{"compound": "decomposition of surface-bound CH3Br to surface-bound CH3 and bromine adatom on Mo(110)", "method": "harmonic transition-state theory on RPBE//rev-vdW-DF2", "log10 k_f(200 °C) in s⁻¹": 8.5, "log10 k_f(300 °C) in s⁻¹": 9.3, "log10 k_f(400 °C) in s⁻¹": 9.8, "log10 of the site-normalized backward rate constant in s⁻¹ at unit coverages, 300 °C": -8.7, "log10 of the reaction probability per gas-surface collision at 300 °C": -4.2}
{"compound": "Mn-substituted polar orthorhombic HfO2 with Mn on 3.12% of cation sites and 1.56% of the O sites vacant to compensate it", "system": "stress-free, single Hf31MnO63 special quasirandom structure, lowest-barrier path found without constraints for polarization reversal in 32 formula units", "method": "HSE06 on r2SCAN+rVV10 geometries", "remark": "not checked against measurements", "ferroelectric switching barrier [meV per formula unit]": 64.5}